The reaction Zn (adatom) + Ga (top layer) → Zn (top layer) + Ga (adatom) (an adatom's exchange into the top layer) on GaN(10-10) surface without adsorbates (1.32 nm² cell) was studied in rev-vdW-DF2//r²SCAN+rVV10 (remark: not checked against measurements), where its reaction energy (negative = exothermic) equals -0.17 eV. Within r2SCAN, a Si vacancy near the interface of SiO2 on 4H-SiC(11-20) (2.3 Å into the 4H-SiC from interface 1) (remark: one site in one model; shallow levels aren't counted; the defect moves or rebonds away from this site; a broken-symmetry spin state) is found to have a thermodynamically stable charge state with EF at the 4H-SiC valence band maximum of 2 e and a most stable charge state when EF lies at the CBM of 4H-SiC of -2 e. Within r2SCAN, the H–Y complex (H(i)–Y(Hf)) in monoclinic HfZrO4 (Pc, #7) (polar orthorhombic phase, Hf and Zr in alternate (001) planes, charge 0, C1 symmetry, local vibrational mode: the highest of 2, mainly a stretch of O-H) is found to have a Δω_harm (H→D at the defect) of -979.3 1/cm, a harmonic frequency ratio r = ω(H)/ω(D) for deuterium substitution of the defect's hydrogen of 1.376 and a harmonic wavenumber shift Δν for ¹⁸O-for-¹⁶O substitution at one oxygen atom 0.97 Å from the defect's hydrogen of -11.1 1/cm. Within r²SCAN-D4//ωB97X-D3(BJ), gaseous RuBr4 (name: ruthenium tetrabromide) is found to have a singlet–triplet electronic energy gap (ET − ES) of 0.21 eV and a quintet-state electronic energy relative to the singlet state of 0.02 eV.